Q: What does GGA-PBEsol give for tetragonal Ti₃Ru₂Fe (P4/mmm) (at 12 GPa)?
A: The lattice parameter along the a axis is 2.960 Å, the cell length c is 8.861 Å, the density is 8.589 g/cm3 and the mean nearest-neighbour distance is 2.552 Å.